{"compound": "silicon vacancy near the interface between SiO2 and Si0.75Ge0.25(110) strained to the Si lattice", "system": "depth in Si0.75Ge0.25 = 6.5 Å relative to interface 2, first-shell neighbours 2×Ge, 2×Si", "method": "TASK", "remark": "one site in one model; the same calculation in HSE06 missed its lab check", "0/-1 CTL relative to the Si0.75Ge0.25 VBM [eV]": 0.45}